r2SCAN+rVV10 shifted to the HSE06 gap predicts that RbTaCl6 (R-3m) has an energy at which direct absorption first reaches 1 per micrometre of 3.91 eV, a theoretical absorption onset relative to the band gap of 0.34 eV, an energy at which direct absorption first reaches 10 per micrometre of 4.22 eV, a direct absorption coefficient at 589 nm of 0.00 per μm and a limiting efficiency of a 0.5-micrometre-thick solar cell based on the direct absorption spectrum of 0.1 %.
r2SCAN+rVV10 shifted to the HSE06 gap predicts that Rb3PuCl6 (P21/c) has an energy at which direct absorption first reaches 1 per micrometre of 6.13 eV, a theoretical absorption onset relative to the band gap of 2.34 eV, an energy at which direct absorption first reaches 10 per micrometre of 6.38 eV, a direct absorption coefficient at 589 nm of 0.00 per μm and a limiting efficiency of a 0.5-micrometre-thick solar cell based on the direct absorption spectrum of 0.0 %.